NaSnP (#160) was studied in the RPA on parting layers (on PBEsol's orbitals, with r2SCAN+rVV10's spacing and relaxation), where its RPA interlayer binding energy equals 64.3 meV/Å^2.